[r2SCAN with HSE06 band edges] Mo₃InLiO₈ (No. 156), rhenium at the molybdenum position (remark: further charges may be stable): donor level (+/0) above E_v = 1.60 eV, donor level (+/0) below E_c = 1.08 eV
[r2SCAN with HSE06 band edges] barium orthoarsenate (No. 166), missing arsenic atom: double donor level (2+/+) above E_v = 2.11 eV, double donor level (2+/+) below E_c = 4.17 eV
[DD-RSH-CAM] PtNa₂Se₂ (No. 36), interstitial platinum (remark: further charges may be stable): donor level (+/0) above E_v = 0.66 eV, donor level (+/0) below E_c = 1.72 eV
[r2SCAN with HSE06 band edges] TiSnO4 (I41md), Nb on Ti's site (remark: further charges may be stable): donor level (+/0) above E_v = 3.23 eV, donor level (+/0) below E_c = 0.20 eV